First-principles data

According to PBEsol ΔSCF on r2SCAN+rVV10 geometries, a C atom (bonded to 2 N, and to Hf of the surface) of intact adsorbed 1,3-dimethylimidazol-2-ylidene on amorphous HfO2 with 6.7 OH per nm² (coverage 0.84 per nm²) (remark: not checked against measurements; one small patch, and a learned potential made the glass) has a core-level C 1s binding-energy shift (relative to C bonded to 2 N in gaseous IMe) of 0.11 eV.

At the r2SCAN ΔSCF level, the vacancy–C complex (V(N)–C(Si)) in beta-silicon nitride (charge +1, on the N site with 3 Si at 1.73 Å, atom: C with 3 N at 1.38 to 1.40 Å, part of the defect) (remark: such values missed their lab check; less sure, as charge may have moved towards the hole) shows a ΔEB(C 1s) relative to C_Si (q = 0) of -0.02 eV and a C 1s XPS shift due to final-state effects (referenced to carbon substituting for silicon in the 0 charge state) of -0.18 eV.

According to r2SCAN ΔSCF on r2SCAN+rVV10 geometries, a C atom (in a molecule with no bond to the surface; bonded to 2 H and 2 C; C-C 1.52 Å) of intact adsorbed butanal on amorphous SiO2 with 4.1 OH per nm² (coverage 0.69 per nm²) (remark: not checked against measurements; one small patch, and a learned potential made the glass; the surface is metastable, as it has a lower form; at best metastable, as a reacted form is lower) has a core-level C 1s binding-energy shift (relative to C bonded to 2 H and 2 C in gaseous butanal, 1.52 and 1.52 Å from its heavy neighbours) of -0.42 eV, an initial-state part of the C 1s shift (relative to C bonded to 2 H and 2 C in gaseous butanal, 1.52 and 1.52 Å from its heavy neighbours) of 0.41 eV and a final-state (screening) part of the C 1s shift (relative to C bonded to 2 H and 2 C in gaseous butanal, 1.52 and 1.52 Å from its heavy neighbours) of -0.83 eV.

At the PBEsol ΔSCF on r2SCAN+rVV10 geometries level, a C atom (bonded to 3 H and N; one of 8 alike) of intact adsorbed Hf(NMe2)4 on Mo(110)-(2×1) with 0.5 ML of O in threefold hollow sites (at a coverage of 0.89/nm²) (remark: not checked against measurements; partly dissociated, with a bond stretched by over 18%; at best metastable, as a reacted form is lower; the hole is probably overscreened in this small cell; a charge-transfer final state, so the main line may lie higher) shows a C 1s core-electron binding energy shift (ΔCEBE) from C attached to 3 H and one N in an isolated Hf(NMe2)4 molecule after adding the work function of the surface without adsorbate of 0.32 eV.

At the PBEsol ΔSCF on HSE06 geometries level, a C atom (bonded to 4 Si at 1.74 to 1.85 Å; 2.2 Å from the defect's centre; 1.8 Å into the 4H-SiC from the interface at the Si face (0001) of 4H-SiC) at a C dangling bond (backed by three Si, a C adatom over a second-layer C) (charge 0; spin moment 1 μB; 0.4 Å into the amorphous SiO2 from the interface at the Si face (0001) of 4H-SiC) in a stack of nitrided SiO2 on the polar faces of 4H-SiC (remark: atoms' shifts narrowly missed their lab check; one small model of the interface; the mean of any spin-split line) shows a C 1s core-level shift relative to the same atom in the defect-free structure of 0.30 eV.

At the RPBE ΔSCF on r2SCAN+rVV10 geometries level, a C atom (in C3H5O; bonded to 2 H and 2 C) of reacted EtCOOH (split into C3H5O (on Ni and Si) and OH (on Si)) on pristine NiSi(010) in the Pnma setting with b as the smallest lattice parameter (at a coverage of 0.89/nm²) (remark: not checked against measurements; the thin slab distorts; the surface is metastable, as it has a lower form; other products may be lower) shows a core-level C 1s binding-energy shift (relative to C bonded to 2 H and 2 C in gaseous EtCOOH, after adding the adsorbate-free surface's work function) of -2.41 eV.

At the r2SCAN ΔSCF on r2SCAN+rVV10 geometries level, a C atom (in C14H17Ru; bonded to 3 H and C; one of 2 alike) of reacted Ru(EtCp)2 (split into C14H17Ru (on Al and Ru) and H (on Ru)) on clean RuAl(110) surface (at a coverage of 1.00/nm²) (remark: not checked against measurements; other products may be lower; the hole is probably overscreened in this small cell) shows a core-level C 1s binding-energy shift (relative to C bonded to 3 H and C in gaseous Ru(EtCp)2, after adding the adsorbate-free surface's work function) of -0.35 eV and a final-state (screening) part of the C 1s shift (relative to C bonded to 3 H and C in gaseous Ru(EtCp)2, after adding the adsorbate-free surface's work function) of -1.65 eV.

According to RPBE ΔSCF on r2SCAN+rVV10 geometries, a C atom (bonded to 3 H and O; one of 4 alike) of intact adsorbed Hf(OMe)4 on bare Ru(0001) (coverage 0.99 per nm²) (remark: not checked against measurements; the hole is probably overscreened in this small cell; a charge-transfer final state, so the main line may lie higher) has a core-level C 1s binding-energy shift (relative to C bonded to 3 H and O in gaseous Hf(OMe)4, after adding the adsorbate-free surface's work function) of -0.33 eV.

According to HSE06 ΔSCF on r2SCAN+rVV10 geometries, a C atom (in C2H6In; bonded to 3 H and In; one of 2 alike) of reacted InMe3 (split into C2H6ClIn (with Cl from the slab, with no bond to the surface) and CH3 (on Si)) on chlorine-passivated Si(111) surface with one Cl per outermost Si atom (at a coverage of 0.87/nm²) (remark: not checked against measurements; other products may be lower) has a C 1s binding energy shift with respect to C bound to 3 H and one In in gaseous trimethylindium of -0.54 eV.

At the PBEsol ΔSCF on r2SCAN+rVV10 geometries level, a C atom (bonded to H and 2 C, and to Ir of the surface) of intact adsorbed hexafluoroacetylacetone (enol) on (2×2)-O_fcc/Ir(111) at θ_O = 0.25 (at a coverage of 0.98/nm²) (remark: not checked against measurements; a bond of the surface opens) shows a core-level C 1s binding-energy shift (relative to C bonded to H and 2 C in gaseous Hhfac, after adding the adsorbate-free surface's work function) of -1.93 eV.

According to PBEsol ΔSCF on r2SCAN+rVV10 geometries, a C atom (bonded to 2 H, C and N; one of 2 alike) of intact adsorbed trimethyl(pyrrolidino)silane on a-Al2O3 with OH coverage of 7.2 nm⁻² (at a coverage of 0.90/nm²) (remark: not checked against measurements; one small patch, and a learned potential made the glass; the surface is metastable, as it has a lower form; a bond of the surface opens) has a core-level C 1s binding-energy shift (relative to C bonded to 2 H, N and C in gaseous SiMe3(NC4H8)) of 0.01 eV.

According to PBEsol ΔSCF on r2SCAN+rVV10 geometries, a C atom (bonded to H and 2 N) of intact adsorbed imidazole on bare Cu(111) (coverage 1.14 per nm²) (remark: not checked against measurements) has a core-level C 1s binding-energy shift (relative to C bonded to H and 2 N in gaseous imidazole, after adding the adsorbate-free surface's work function) of -0.61 eV.

At the r2SCAN ΔSCF level, the vacancy–N complex (V(C)–N(C)) in 4H-silicon carbide (P6_3mc, #186) (4H polytype, charge +1, on the C site with 4 Si at 1.89 Å and the C site with 4 Si at 1.88 to 1.90 Å, atom: C with 4 Si at 1.88 to 1.97 Å, 2.9 Å from the defect) (remark: such values missed their lab check) shows a C 1s binding energy shift with respect to the corresponding site in the pristine bulk of 0.77 eV, a C 1s core-level binding energy shift relative to the average over C sites in the perfect crystal of 0.80 eV, an initial-state contribution to the C 1s core-level shift relative to the same site in the perfect crystal of 0.97 eV and a core-hole screening component of the carbon 1s XPS chemical shift vs. the same crystallographic site in the defect-free crystal of -0.20 eV.

At the r2SCAN ΔSCF on r2SCAN+rVV10 geometries level, a C atom (bonded to 2 H and C, and to Ga of the surface) of intact adsorbed C2H4 on a-InGaZnO4 with OH coverage of 6.9 nm⁻² (at a coverage of 0.86/nm²) (remark: not checked against measurements; one small patch, and a learned potential made the glass; the surface is metastable, as it has a lower form; a bond of the surface opens) shows a C 1s XPS chemical shift referenced to the C atom bonded to C and 2 H in the free C2H4 molecule of -2.19 eV, a C 1s BE shift due to initial-state effects (ref. C bound to 2 H and C in C2H4 vapour) of -0.42 eV and a core-hole screening contribution to the C 1s binding energy shift with respect to C bound to 2 H and another C in gaseous C2H4 of -1.77 eV.